DFT results

CrTaTi (space group Imma) was studied in DFT-r2SCAN, where its calculated energy gap equals 0.00 eV.
Within DFT-HSE06, MoTiBa$_2$O$_6$ (space group I4/mmm) is found to have a calculated energy gap of 0.47 eV.
VZrNaO$_5$ (space group C2/c) was studied in DFT-HSE06, where its calculated energy gap equals 4.08 eV.
Within DFT-HSE06, Ra2Rh3O8 (space group P-1) is found to have a calculated energy gap of 1.51 eV.